Calculated properties

With HSE06 hybrid DFT, we obtain for O_i near the a-HfO2/a-InGaZnO4 interface (site 1.6 Å into a-InGaZnO4 as measured from interface 1, bonding partners 1 In + 1 O + 1 Zn and 1 Hf + 1 In + 1 Zn in charge states 0 and -2, respectively) (remark: one site in one model; a metastable level; includes a wider rearrangement of the stack; not converged with the cell's size; this method missed its lab check) a transition level above valence band of amorphous InGaZnO4 (-1/-2) of 1.32 eV, a transition level below conduction band of amorphous InGaZnO4 (-1/-2) of 1.30 eV, a transition level above valence band of amorphous HfO2 (-1/-2) of 1.07 eV and a transition level below conduction band of amorphous HfO2 (-1/-2) of 4.49 eV. Calculations on N-on-O substitutional defect near the amorphous SiO2/amorphous InGaZnO4 heterointerface (0.8 Å deep in the a-InGaZnO4 layer measured from interface 1, bonded to 1 Ga, 1 In and 1 Si) with HSE06 hybrid DFT (remark: one site in one model; a metastable level; the glass itself may hold the carrier; includes a wider rearrangement of the stack; not converged with the cell's size; an unsure charge correction; this method missed its lab check) yield a transition level above valence band of amorphous InGaZnO4 (+5/0) of 2.25 eV, a transition level above valence band of amorphous InGaZnO4 (+4/+3) of 1.99 eV, a transition level below conduction band of amorphous InGaZnO4 (+4/+3) of 0.63 eV, a transition level above valence band of amorphous SiO2 (+4/+3) of 2.37 eV and a transition level below conduction band of amorphous SiO2 (+4/+3) of 5.10 eV.